PBE+U run on SrMn2Sb2O7 in R32 finished: lattice constant a = 5.639 Å, lattice constant c = 23.86 Å
rev-vdW-DF2 run on MgSn5O6 in P4mm, biaxial ε∥ = +3%, (001) plane finished: lattice constant a = 3.981 Å, lattice constant c = 13.89 Å, density = 5.384 g/cm³, mean distance to the nearest neighbour = 2.212 Å, shortest distance from O to its first shell of neighbours = 2.020 Å, longest distance from O to its first shell of neighbours = 2.292 Å
GGA-PBEsol run on chalcopyrite BeSnAs2 finished: lattice constant a = 5.580 Å, lattice constant c = 11.25 Å, density = 5.264 g/cm³, mean distance to the nearest neighbour = 2.346 Å, shortest distance from As to its first shell of neighbours = 2.256 Å, longest distance from As to its first shell of neighbours = 2.256 Å
GGA-PBEsol run on Zn2SeTe in P2, biaxial ε∥ = +1.2%, (100) plane finished: lattice constant a = 7.036 Å, lattice constant b = 4.156 Å, lattice constant c = 9.387 Å, density = 6.122 g/cm³, mean distance to the nearest neighbour = 2.530 Å, shortest distance from Te to its first shell of neighbours = 2.625 Å
r2SCAN meta-GGA run on MgZn7S6Se2 in P3m1 finished: lattice constant a = 3.882 Å, lattice constant c = 25.40 Å, density = 4.169 g/cm³, mean distance to the nearest neighbour = 2.354 Å
GGA-PBE run on Ba3ZrTi2O9 in Amm2, biaxial ε∥ = +2%, (100) plane finished: lattice constant a = 11.96 Å, lattice constant b = 6.026 Å, lattice constant c = 6.080 Å, density = 5.630 g/cm³, mean distance to the nearest neighbour = 2.111 Å, shortest distance from Ba to its first shell of neighbours = 2.776 Å
GGA-PBE run on rutile NbO2 finished: lattice constant a = 4.963 Å, lattice constant c = 2.919 Å, density = 5.770 g/cm³, mean distance to the nearest neighbour = 2.031 Å [observed: a = 4.84, c = 2.99 Å (rutile type, powder), density 5.9 g/cm³ (rutile type)]
DFT-LDA run on GeSiO4 in C2, 3 GPa finished: lattice constant a = 4.611 Å, lattice constant b = 8.717 Å, lattice constant c = 7.985 Å, density = 3.409 g/cm³, mean distance to the nearest neighbour = 1.646 Å, mean distance from the Ge site to its 4 nearest neighbours = 1.740 Å
GGA-PBE run on AuPbO2 in P6_3/mmc, -1.6% [0001] uniaxial strain finished: lattice constant a = 3.790 Å, lattice constant c = 12.24 Å, density = 9.514 g/cm³, mean distance to the nearest neighbour = 2.100 Å, shortest distance from O to its first shell of neighbours = 1.988 Å, longest distance from O to its first shell of neighbours = 1.988 Å
rev-vdW-DF2 run on Hf2Ta2TiSe10 in P3m1 finished: lattice constant a = 3.587 Å, lattice constant c = 30.79 Å, density = 7.533 g/cm³, mean distance to the nearest neighbour = 2.623 Å
PBE+D3(BJ) run on WMoS3Se in P3m1 finished: lattice constant a = 3.183 Å, lattice constant c = 12.26 Å, density = 7.023 g/cm³, mean distance to the nearest neighbour = 2.426 Å
PBE+U run on CoGaF5 in Cmcm finished: lattice constant a = 3.730 Å, lattice constant b = 10.04 Å, lattice constant c = 9.691 Å
r2SCAN+D3(BJ) run on MoReS4 in Pm, +0.5% [100] uniaxial strain finished: lattice constant a = 5.551 Å, lattice constant b = 3.145 Å, lattice constant c = 6.374 Å, density = 6.395 g/cm³, mean distance to the nearest neighbour = 2.382 Å, shortest distance from S to its first shell of neighbours = 2.364 Å
PBE+D3(BJ) run on HfSiTe in P4/nmm, -1.5% [110] uniaxial strain finished: lattice constant a = 3.611 Å, lattice constant c = 9.598 Å, density = 8.870 g/cm³, mean distance to the nearest neighbour = 2.724 Å, shortest distance from Te to its first shell of neighbours = 2.874 Å, longest distance from Te to its first shell of neighbours = 2.906 Å [observed: unstrained HfSiTe (P4/nmm): a = 3.67, c = 9.73 Å, density 8.47 g/cm³ (calculated from lattice parameters)]
GGA-PBEsol run on TiVSi2 in Immm, +3% [001] uniaxial strain finished: lattice constant a = 3.369 Å, lattice constant b = 4.168 Å, lattice constant c = 7.660 Å, density = 4.786 g/cm³, mean distance to the nearest neighbour = 2.542 Å, shortest distance from Ti to its first shell of neighbours = 2.566 Å
GGA-PBEsol run on NaOH in Pbcm, +0.75% biaxial strain in the (010) plane finished: lattice constant a = 3.114 Å, lattice constant b = 5.952 Å, lattice constant c = 6.250 Å, density = 2.293 g/cm³, mean distance to the nearest neighbour = 1.444 Å, shortest distance from H to its first shell of neighbours = 0.988 Å [observed: unstrained NaOH (Cmcm): density 2.03 g/cm³]